[optB88-vdW//rev-vdW-DF2] reaction CH2CHCHCO* + O* → CHCHCHCO* + OH* on the Ru(0001) surface (remark: not checked against measurements): energy of reaction with all species adsorbed separately = 0.48 eV